First-principles data

## cubic In2NSr6 [Fm-3m]
r2SCAN results
unscreened plasma energy of the conduction electrons: 2.75 eV
lowest-energy plasmon: 7.88 eV
plasmonic quality factor −ε1/ε2 at 633 nm: 0.07
solar absorptance of an opaque sample: 58 %
luminous transmittance T_lum for a 10 nm thin film: 41 %
mean imaginary part of the interband dielectric function from 800 to 2500 nm: 6.3

## Ti2Pd3Pt3 [P63/mmc]
r2SCAN results
unscreened plasma energy of the conduction electrons: 2.57 eV
lowest principal unscreened plasma frequency: 2.31 eV
lowest-energy plasmon: 10.21 eV
solar absorptance of an opaque sample: 39 %
luminous transmittance T_lum for a 10 nm thin film: 9 %
width of the hyperbolic frequency range: 0.00 eV

## orthorhombic B2C2Sc [Pbam]
r2SCAN results
unscreened plasma energy of the conduction electrons: 4.43 eV
lowest principal unscreened plasma frequency: 3.74 eV
lowest-energy plasmon: 18.28 eV
solar absorptance of an opaque sample: 57 %
luminous transmittance T_lum for a 10 nm thin film: 58 %
width of the hyperbolic frequency range: 0.00 eV

## monoclinic CoCr2V8 [C2/m]
r2SCAN results
unscreened plasma energy of the conduction electrons: 4.29 eV
lowest principal unscreened plasma frequency: 3.96 eV
lowest-energy plasmon: 10.95 eV
plasmonic quality factor −ε1/ε2 at 633 nm: 0.17
solar absorptance of an opaque sample: 34 %
luminous transmittance T_lum for a 10 nm thin film: 16 %

## hexagonal Al2PtRhTi2 [P-6m2]
r2SCAN results
unscreened plasma energy of the conduction electrons: 3.58 eV
lowest principal unscreened plasma frequency: 3.45 eV
lowest-energy plasmon: 17.69 eV
plasmonic quality factor −ε1/ε2 at 633 nm: 0.26
solar absorptance of an opaque sample: 38 %
luminous transmittance T_lum for a 10 nm thin film: 24 %

## tetragonal Co3P4Y2 [P-4m2]
r2SCAN results
unscreened plasma energy of the conduction electrons: 3.23 eV
lowest principal unscreened plasma frequency: 3.12 eV
lowest-energy plasmon: 18.87 eV
solar absorptance of an opaque sample: 50 %
luminous transmittance T_lum for a 10 nm thin film: 32 %
width of the hyperbolic frequency range: 0.00 eV

## orthorhombic Cu4LaRh [Cmmm]
r2SCAN results
unscreened plasma energy of the conduction electrons: 4.43 eV
lowest principal unscreened plasma frequency: 3.22 eV
lowest-energy plasmon: 9.33 eV
plasmonic quality factor −ε1/ε2 at 633 nm: 0.27
solar absorptance of an opaque sample: 37 %
luminous transmittance T_lum for a 10 nm thin film: 19 %

## tetragonal AsAu3Ba [I4mm]
r2SCAN results
unscreened plasma energy of the conduction electrons: 3.62 eV
lowest principal unscreened plasma frequency: 3.06 eV
lowest-energy plasmon: 12.02 eV
solar absorptance of an opaque sample: 48 %
luminous transmittance T_lum for a 10 nm thin film: 25 %
width of the hyperbolic frequency range: 0.09 eV

## hexagonal C2InSiZr4 [P-6m2]
r2SCAN results
unscreened plasma energy of the conduction electrons: 3.67 eV
lowest principal unscreened plasma frequency: 2.72 eV
lowest-energy plasmon: 16.43 eV
solar absorptance of an opaque sample: 47 %
luminous transmittance T_lum for a 10 nm thin film: 28 %
width of the hyperbolic frequency range: 0.00 eV

## Nb6WMo [Amm2]
r2SCAN results
unscreened plasma energy of the conduction electrons: 7.38 eV
lowest principal unscreened plasma frequency: 6.92 eV
lowest-energy plasmon: 11.32 eV
plasmonic quality factor −ε1/ε2 at 633 nm: 0.14
solar absorptance of an opaque sample: 31 %
luminous transmittance T_lum for a 10 nm thin film: 19 %

## tetragonal Bi2Pd2Sr [P4/nmm]
r2SCAN+rVV10 results
unscreened plasma energy of the conduction electrons: 3.98 eV
lowest principal unscreened plasma frequency: 2.31 eV
lowest-energy plasmon: 10.89 eV
plasmonic quality factor −ε1/ε2 at 633 nm: 0.92
solar absorptance of an opaque sample: 40 %
luminous transmittance T_lum for a 10 nm thin film: 56 %

## tetragonal Al3Au4Y [P4/mmm]
r2SCAN results
unscreened plasma energy of the conduction electrons: 6.08 eV
lowest principal unscreened plasma frequency: 5.09 eV
lowest-energy plasmon: 10.80 eV
plasmonic quality factor −ε1/ε2 at 633 nm: 0.77
solar absorptance of an opaque sample: 27 %
luminous transmittance T_lum for a 10 nm thin film: 28 %

## tetragonal Al3Cu12Si [P4/mmm]
r2SCAN results
unscreened plasma energy of the conduction electrons: 7.77 eV
lowest principal unscreened plasma frequency: 7.39 eV
lowest-energy plasmon: 18.01 eV
plasmonic quality factor −ε1/ε2 at 633 nm: 1.4
solar absorptance of an opaque sample: 24 %
luminous transmittance T_lum for a 10 nm thin film: 44 %

## tetragonal Pt3Ru [P4/mmm]
r2SCAN results
unscreened plasma energy of the conduction electrons: 7.00 eV
lowest principal unscreened plasma frequency: 5.99 eV
plasmonic quality factor −ε1/ε2 at 633 nm: 0.99
solar absorptance of an opaque sample: 20 %
luminous transmittance T_lum for a 10 nm thin film: 13 %
width of the hyperbolic frequency range: 0.00 eV

## trigonal HfP4Ti3 [P3m1]
r2SCAN results
unscreened plasma energy of the conduction electrons: 2.81 eV
lowest principal unscreened plasma frequency: 2.06 eV
lowest-energy plasmon: 19.78 eV
plasmonic quality factor −ε1/ε2 at 633 nm: 0.10
solar absorptance of an opaque sample: 46 %
luminous transmittance T_lum for a 10 nm thin film: 29 %

## Nb2RuPd [P4/mmm]
r2SCAN results
unscreened plasma energy of the conduction electrons: 7.02 eV
lowest principal unscreened plasma frequency: 6.87 eV
lowest-energy plasmon: 9.66 eV
plasmonic quality factor −ε1/ε2 at 633 nm: 0.09
solar absorptance of an opaque sample: 32 %
luminous transmittance T_lum for a 10 nm thin film: 14 %

## tetragonal PtZr4 [I4/m]
r2SCAN results
unscreened plasma energy of the conduction electrons: 3.96 eV
lowest principal unscreened plasma frequency: 3.58 eV
lowest-energy plasmon: 16.46 eV
plasmonic quality factor −ε1/ε2 at 633 nm: 0.35
solar absorptance of an opaque sample: 36 %
luminous transmittance T_lum for a 10 nm thin film: 23 %

## orthorhombic Ag4InZn8 [Pmm2]
r2SCAN results
unscreened plasma energy of the conduction electrons: 6.84 eV
lowest principal unscreened plasma frequency: 5.73 eV
lowest-energy plasmon: 10.63 eV
plasmonic quality factor −ε1/ε2 at 633 nm: 0.81
solar absorptance of an opaque sample: 21 %
luminous transmittance T_lum for a 10 nm thin film: 19 %

## Ti6P2N [C2/m]
r2SCAN results
unscreened plasma energy of the conduction electrons: 2.87 eV
lowest principal unscreened plasma frequency: 1.86 eV
lowest-energy plasmon: 19.53 eV
solar absorptance of an opaque sample: 45 %
luminous transmittance T_lum for a 10 nm thin film: 21 %
width of the hyperbolic frequency range: 0.00 eV

## orthorhombic PdRh3Sn2 [Cmmm]
r2SCAN results
unscreened plasma energy of the conduction electrons: 4.16 eV
lowest principal unscreened plasma frequency: 3.72 eV
lowest-energy plasmon: 17.33 eV
plasmonic quality factor −ε1/ε2 at 633 nm: 0.11
solar absorptance of an opaque sample: 41 %
luminous transmittance T_lum for a 10 nm thin film: 22 %

## monoclinic HfOZr [P2_1/c]
r2SCAN results
unscreened plasma energy of the conduction electrons: 2.98 eV
lowest principal unscreened plasma frequency: 2.38 eV
lowest-energy plasmon: 14.87 eV
solar absorptance of an opaque sample: 51 %
luminous transmittance T_lum for a 10 nm thin film: 31 %
width of the hyperbolic frequency range: 0.00 eV

## orthorhombic Ca3Pt4Zn4 [Immm]
r2SCAN results
unscreened plasma energy of the conduction electrons: 4.25 eV
lowest principal unscreened plasma frequency: 3.76 eV
lowest-energy plasmon: 6.78 eV
plasmonic quality factor −ε1/ε2 at 633 nm: 0.35
solar absorptance of an opaque sample: 40 %
luminous transmittance T_lum for a 10 nm thin film: 29 %

## monoclinic B4Ti3W [Pm]
r2SCAN results
unscreened plasma energy of the conduction electrons: 3.77 eV
lowest principal unscreened plasma frequency: 2.80 eV
lowest-energy plasmon: 8.65 eV
solar absorptance of an opaque sample: 47 %
luminous transmittance T_lum for a 10 nm thin film: 22 %
width of the hyperbolic frequency range: 0.00 eV

## orthorhombic MgPdZn [Cmcm]
r2SCAN results
unscreened plasma energy of the conduction electrons: 6.39 eV
lowest principal unscreened plasma frequency: 5.44 eV
lowest-energy plasmon: 9.83 eV
plasmonic quality factor −ε1/ε2 at 633 nm: 1.4
solar absorptance of an opaque sample: 26 %
luminous transmittance T_lum for a 10 nm thin film: 37 %